Y2Al3Si2 [C2/m, monoclinic] by OFR2 (remark: doubtful: it includes the strain energy of another functional's geometry) -> E_form -0.57 eV atom⁻¹
Hf2ZrTaSi2 [Fmm2, orthorhombic], Nb_Hf, 1-in-12 replacement by MS-B86bl (remark: doubtful: it includes the strain energy of another functional's geometry) -> substitutional energy 0.28 eV